Calculated properties

| Compound | Space group | System | Functional | Remark | Result |
|---|---|---|---|---|---|
| single Ag impurity atom in a borosilicate glass of composition four B to 15 Si | - | E<sub>F</sub> = E<sub>g</sub>/2 above the VBM | DD-PBE0 on r²SCAN geometries | not checked against measurements; the glass is a bond-switching model | q of the most stable charge state 1 e |
| zincblende ZnS | - | vacancy on the sulfur sublattice, charge 0, atom: S with 4 Zn at 2.26 to 2.36 Å, 3.8 Å from the defect | HSE06 ΔSCF on r²SCAN geometries | such values missed their lab check, which had only other elements | change in sulfur 2p binding energy from its perfect-crystal value 0.21 eV |
| V_Ge near the SiO<sub>2</sub>/Ge(001) interface | - | site with 4 bonded Ge neighbours, 4.9 Å into Ge from interface 1 | TASK | one site in one model; not converged with the cell's size; the same calculation in HSE06 missed its lab check | effective correlation energy U for defect charge q = 0 0.38 eV; effective correlation energy U for defect charge q = -1 0.33 eV; effective correlation energy U for defect charge q = -2 0.38 eV |
| amorphous In-Ga-O with In:Ga = 3:1 | - | O atom (bonded to 2 In and 2 Ga; 3.18 Å from the defect) at interstitial H (charge -1; as a hydroxyl; nearest metals Ga at 2.4 Å, In at 2.4 Å, In at 2.5 Å, In at 2.7 Å and In at 3.5 Å) | LAK on r²SCAN geometries | such values missed their lab check; a learned potential made the glass; metals trap two of the electrons, and in HSE06 such forms are almost never as stable as charge +1; includes a lasting rearrangement of the glass | C_Q (e²qQ/h) of ¹⁷O 2.70 MHz |
| step in which adsorbed WF<sub>6</sub> and adsorbed Zn react to give adsorbed WF<sub>5</sub> and adsorbed ZnF on W(110) | - | - | harmonic transition-state theory on r²SCAN+rVV10//rev-vdW-DF2 | the same calculation in rev-vdW-DF2 missed its lab check on barriers; only an estimate, as no saddle converged; further bonds break past the saddle | log10 of the reverse rate constant in s⁻¹ at 300 °C, per site at unit coverages -3.5 |
| Ca-substituted InP (F-43m, In-site dopant fraction 6.25%, dopant concentration 1.2×10²¹ cm⁻³) | - | periodic impurity array (q = 0), undoped r2SCAN+rVV10 latt. params., w/o SOC | LAK on r²SCAN geometries | the same calculation in HSE06 missed its lab check | computed doping-induced change in the separation of the host-like conduction and valence band edges 0.141 eV |
| α-Ge | - | carbon substitutional complexed with a sulfur substitutional, experimental lattice constants, +1 charge state, S = 1/2, approximate C_3v symmetry | DD-PBE0 on HSE06 geometries | - | net spin magnetization summed over all C sites 0.53 electrons; net spin magnetization summed over all Ge sites 0.45 electrons; net spin magnetization summed over all S sites 0.02 electrons |
| La/Al co-doped BaTiO<sub>3</sub> perovskite (6 La replacing Ba and 6 Al replacing Ti per 8 f.u.) | - | one quasi-random cell, stress-free, space group Ama2, pseudocubic axes a ≤ b ≤ c, single domain at 0 K and fixed strain | r²SCAN+rVV10 with PBEsol's Born charges and ε∞ | this method missed its lab check | avg. static dielectric constant κ 34.3; static dielectric constant ε<sub>0</sub> in the a direction 38.9; static permittivity ε<sub>b</sub> 31.9; static dielectric tensor component ε<sub>cc</sub> 31.9 |
| thermal ALD of MoSi2 on Mo/Si-terminated tetragonal MoSi2(110) from Mo((CH3)3CN)2(N(CH3)2)2, then SiH3N(CH3)2 | - | doses: 10 Pa for 2 s then 100 Pa for 10 s, with 5 s purges | a mean-field microkinetic model on r²SCAN+rVV10//rev-vdW-DF2 (worse than guessing on published processes) | this model missed its lab check; growth from the precursor alone may be false; the model has no sink for the precursor's carbon, so any that stays limits growth; saturation is unsure, as dense layers rebuild the surface; no growth of MoSi2, with solid Si3N4 favoured; that may be false, as this functional puts deposition too far uphill | net Mo deposition per ALD cycle at 100 °C 0.00 atoms/nm²; net Si deposition per ALD cycle at 100 °C 0.00 atoms/nm²; net Mo deposition per ALD cycle at 200 °C 0.00 atoms/nm²; net Si deposition per ALD cycle at 200 °C 0.00 atoms/nm²; net Mo deposition per ALD cycle at 400 °C 0.00 atoms/nm²; net Si deposition per ALD cycle at 400 °C 0.00 atoms/nm² |
| hydroxyl-covered (0001) face of alpha-Al<sub>2</sub>O<sub>3</sub> bearing 15.3 bridged OH groups per square nanometre | - | intact adsorbed Al2Me6, adsorbate coverage of 0.73 per nm² | r²SCAN on r²SCAN+rVV10 geometries | partly dissociated, with a bond stretched by over 18% | change in vacuum level on adsorption (after minus before) 1.09 eV |
| surface reaction HCHO_ads → HCO_ads + H_ads on Ru(0001) with 5.9 × 10¹⁴ cm⁻² of preadsorbed C<sub>2</sub>H<sub>5</sub> | - | in-plane cell area 1.02 nm² | rev-vdW-DF2 | this method missed its lab check on clean surfaces' barriers; any barrier to entering the layer is left out | saddle-point energy with respect to the gaseous reactant -0.63 eV |
| a-In–Ga–Zn–O with cation ratio In:Ga:Zn = 3:1:1 | - | In atom (bonded to 6 O; 2.56 Å from the defect) at interstitial H (charge +1; as a hydroxyl; nearest metals Zn at 2.2 Å, In at 2.4 Å, In at 2.6 Å, Ga at 2.6 Å and In at 2.9 Å) | HSE06 on r²SCAN geometries | such values missed their lab check, which had only other elements; a learned potential made the glass; the sign means little, as η is near 1 | ¹¹⁵In quadrupolar coupling constant C_Q -209 MHz |
| OH-terminated α-cristobalite SiO<sub>2</sub>(101) bearing 4.9 single Si–OH groups per square nanometer | - | surface O atom (bonded to Si, and to Si of the adsorbate; 0.1 Å above the adsorbate-free surface's top heavy atom) beside the adsorbed product of the step O-SiH(NMe2)2* + H2O2 → O-Si(NMe2)2(OH)* + H2O (earlier: SiH(NMe2)3 binds at O-H and loses NMe2 as HNMe2), adsorbate coverage of 0.61 per nm² | PBEsol ΔSCF on r²SCAN+rVV10 geometries | its lab check passed, but had no case like this; the product may have lower forms | binding energy E<sub>b</sub> of the oxygen 1s level with respect to the vacuum level of the surface without adsorbates (calibrated to one measured line) 537.87 eV; O 1s core-level shift with respect to the substrate line -0.08 eV |
| zincblende GaAs | - | gold interstitial, 1×10²⁰ cm⁻³ of defects in the +1 charge state, neglecting phonon-carrier scattering | PBEsol (partly with r²SCAN force constants) + T-matrix and Boltzmann transport | the same calculation in r2SCAN missed its lab check on dopants that give free carriers; the defect's scattering is probably a little low; rough, as an atom is too loosely held to be harmonic | κ<sub>ph</sub> at room temperature for a 20 nm phonon-boundary scattering length 4.32 W/mK; κ<sub>ph</sub> at room temperature for a 100 nm phonon-boundary scattering length 7.16 W/mK; κ<sub>ph</sub> at room temperature for a 1000 nm phonon-boundary scattering length 10.2 W/mK |
| unpassivated (010) face of β-Ga<sub>2</sub>O<sub>3</sub> | - | ordered monolayer of the sulfonic acid C18H38O3S (R-SO3H → RSO3* + H*, R = octadecyl, H* on a surface anion), packing density 1.46 molecules/nm², 1 per supercell | r²SCAN+rVV10 on rev-vdW-DF2 geometries | this kind of calculation missed its lab check; such changes were mostly too negative | change in work function after coating, taken as the vacuum-level step with band bending neglected -0.69 eV |
| wurtzite GaN | - | nitrogen-site arsenic complexed with gallium-site iron, charge +2, spin 5/2, about Cs symmetry, nucleus: As with 1 Fe at 2.32 Å and 3 Ga at 2.35 to 2.42 Å, part of the defect, 2.32 Å from the atom with the most spin | DD-PBE0 on HSE06 geometries | a state with opposed spins is lower; not HSE06's ground state | eQV_zz/h at the ⁷⁵As nucleus -215 MHz; N↑ − N↓ in the atom's Voronoi cell 0.183 electrons |
| Li-Ta co-doped h-BN-like AlN (4.17% Li, 4.17% Ta of cation sites), constrained to be planar | - | cell and ions relaxed to zero stress, single Al<sub>44</sub>Li<sub>2</sub>Ta<sub>2</sub>N<sub>48</sub> SQS cell | LDA | not checked against measurements | a-axis lattice constant 3.293 Å; cell parameter c 4.130 Å |
| zircon-type ZrSiO<sub>4</sub> | - | oxygen-site nitrogen complexed with silicon-site phosphorus, charge -2, Cs symmetry, local vibrational mode: the highest of 3, mainly a stretch of P-N | r2SCAN | may lie within the host's longitudinal optical band | fraction of the mode's kinetic energy localized on the defect's N atom 0.56; fraction of the mode's kinetic energy localized on the defect's P atom 0.23; fractional contribution to the kinetic energy of the mode from one oxygen atom located 2.48 Å from the defect nitrogen 0.03; vibration angle of the defect's N atom with respect to the c-axis 4 ° |
| a-In–Ga–Zn–O with cation ratio In:Ga:Zn = 1:3:6 | - | Zn atom (bonded to 3 O; to 4 O without the defect; 2.60 Å from the defect) at an O vacancy holding one H (charge +1; as H on metal; the missing O was bonded to 2 Ga and 1 Zn; nearest metals Ga at 1.8 Å, Ga at 1.8 Å, Zn at 2.6 Å, Zn at 3.2 Å and Ga at 3.4 Å) | LAK on r²SCAN geometries | such values missed their lab check; a learned potential made the glass | ⁶⁷Zn quadrupolar coupling constant C_Q 56.5 MHz |
| Ga7AlAs8 | F-43m | P on Al's site, an ordered alloy | DD-RSH-CAM | - | max. stable charge state q 2 e |
| HfSiO<sub>4</sub> in non-crystalline form | - | reaction Hf-O + H2S → Hf-SH + H-O of one molecule with one Hf-O bond, for one representative 2.02 Å Hf–O bond, attacked Hf coordinated by 6 O, leaving O by 3 Hf, at 113° and 147° to the breaking bond | PBE0-D3(BJ) on r²SCAN+rVV10 geometries | a learned potential made the glass; the attacked bond doesn't fully break | computed Γ-point band gap of the cell at the transition state 6.23 eV; computed E<sub>g</sub> (supercell, Γ, product state) 5.60 eV |
| amorphous Ga-Zn oxide (Ga:Zn = 1:5) | - | O atom (bonded to 1 Ga and 3 Zn at 1.87 to 2.09 Å) (the lower in coupling of 2 such), defect-free, quenched sample 4 | LAK on r²SCAN geometries | such values missed their lab check; a learned potential made the glass | C_Q (e²qQ/h) of ¹⁷O 2.13 MHz |
| clean Co(0001) | - | surface Co atom (bonded to 9 Co, and to Cl and W of the adsorbate; 0.1 Å above the adsorbate-free surface's top heavy atom; one of 2 alike) beside reacted WOCl4 (split into Cl3OW (on Co) and Cl (on Co)), adsorbate coverage of 1.19 per nm² | r²SCAN on r²SCAN+rVV10 geometries | other products may be lower | Bader charge on Co in the ground state 0.15 e; Bader charge on Co in the core-hole state, including the charge of the hole 0.02 e; ground-state spin moment localized on Co 1.86 Bohr magnetons; on-site spin magnetic moment μ<sub>s</sub> of Co (XPS final state, with core hole) 0.52 Bohr magnetons |
| *Rh(CH<sub>2</sub>CHCH<sub>2</sub>)(CO)<sub>2</sub> → *Rh(CH<sub>2</sub>CHCH)(CO)<sub>2</sub> + *H over Rh(100) | - | - | optB88-vdW//rev-vdW-DF2 | this method puts whole depositions too far uphill | reaction energy at infinite separation of the adsorbed species -0.24 eV |
| H-doped MgZnO<sub>2</sub> (Pmc2₁), 6.25% H_O, 2.6×10²¹ cm⁻³ | - | ordered alloy, periodic array of neutral dopants, site beside 2 Mg and 2 Zn, at the undoped r2SCAN lattice, site symmetry m, no spin-orbit coupling | r2SCAN | not checked against measurements; another form is close in energy, and other methods may prefer it | Fermi level relative to the conduction band minimum of the undoped host at the same electron concentration with a jellium background 1.576 eV |
| bare WC(0001), ending in W | - | ordered monolayer of the carboxylic acid C7H6O2 (R-COOH → RCOO* + ½ H2, R = phenyl), 4.55 molecules per nm², 2 per cell | optB88-vdW on rev-vdW-DF2 geometries | not checked against measurements | monolayer formation energy per molecule from the uncoated substrate and the vapor (negative values favorable) -2.63 eV |
| (-111)-oriented monoclinic HfO<sub>2</sub> with a hydroxylated surface holding 2.3 terminal OH, 2.3 bridged OH and 2.3 H<sub>2</sub>O per square nanometre | - | C atom (in C6H19HfN3; bonded to 3 H and N; C-N 1.47 Å; one of 2 alike) of reacted Hf(NMe2)4 (split into C6H19HfN3 (with H from the slab, on Hf and O) and C2H7N (with H from the slab, with no bond to the surface)), adsorbate coverage of 0.76 per nm² | r²SCAN ΔSCF on r²SCAN+rVV10 geometries | not checked against measurements; other products may be lower | C 1s core-level shift (CLS) vs. C bonded to 3 H and N in gas-phase TDMAH, averaged over 8 such atoms 0.36 eV; initial state contribution to the C 1s XPS shift relative to C bonded to 3 H and N in Hf(NMe2)4 vapour, mean of 8 such atoms 1.16 eV; final-state part of the C 1s binding-energy shift vs. the mean of 8 C atoms bonded to 3 H and N in gas-phase Hf(NMe2)4 -0.80 eV |
| wurtzite GaN co-doped with Mg (16.7% of cation sites) and Hf (16.7% of cation sites) | - | (0001) film, biaxial strain ε = 0%, one quasi-random cation arrangement in a Ga<sub>32</sub>Mg<sub>8</sub>Hf<sub>8</sub>N<sub>48</sub> cell | LDA | the same calculation in r2SCAN+rVV10 missed its lab check | high-frequency dielectric constant perpendicular to the c axis 5.97; optical dielectric constant along the c-axis 6.19 |
| product complex of the gas-phase protolysis NbCp(CO)4 + HCOOH → Nb(HCOO)(CO)4 + CpH | - | spin singlet | r²SCAN-D4//ωB97X-D3(BJ) | not checked against measurements | H<sub>rel</sub> (298 K, separated reactants as zero) 89.5 kJ mol⁻¹ |
| pristine MgO (100) facet | - | F atom (bonded to 5 Mg of the surface) of the adsorbed product of the step WF6 → WF5* + F*, adsorbate coverage of 0.71 per nm² | r²SCAN+rVV10 | the product may have lower forms | shortest adsorbate–surface F–Mg distance 2.11 Å; longest F–Mg bond length to the surface 2.32 Å; perpendicular height above the outermost heavy atom of the adsorbate-free substrate -0.1 Å |
| interstitial Sb in amorphous W<sub>36</sub>Si<sub>14</sub>N<sub>50</sub> | - | initial guess: largest voids, structure relaxed, mean across sites | r2SCAN | a learned potential made the glass | Bader charge of Sb at rest 0.61 e; Bader volume of Sb at its equilibrium site 21.2 Å³; on-site magnetic moment of antimony in its relaxed configuration 0 Bohr magnetons; nearest-neighbor distance of Sb in the relaxed structure 2.25 Å |
| Si(111), with one H on each top Si atom | - | etch step (*Si)3SiI + HI(g) → (*Si)2SiI2 + *SiH (HI breaking the Si-Si back bond), 1.15 nm² cell | HSE06-D3(BJ)//r²SCAN+rVV10 with a CCSD(T) cluster correction | not checked against measurements | adsorption energy E<sub>ads</sub> before reaction (negative = exothermic) -0.23 eV; product energy minus the sum of the isolated reactant energies 0.71 eV |